Q: What does WC give for HfZrCoP (Pm, monoclinic) (1:1 superlattice)?
A: The N(E) within ~0.4 eV of E_F is 0.793 states/eV per atom.

Task: estimate the GGA-PBE result for CrNi3 (Pmmn, orthorhombic) (remark: not the ground state).
Answer: magnetization M 0.24 Bohr magnetons per atom